Simulation summary

| Crystal | Space group | Case | Method | Energy relative to the unstrained structure [meV atom⁻¹] | Mean in-plane normal stress in the tension-positive convention [GPa] |
|---|---|---|---|---|---|
| B2NP | R3m | -0.8% biaxial strain in the (0001) plane | DFT-PBEsol | 1.920 | -4.203 |
| Sb2O3 | No. 227 | biaxially strained by -0.5% in the (001) plane | MACE-MPA-0+D3(BJ) (machine-learned potential) | 0.112 | -0.202 |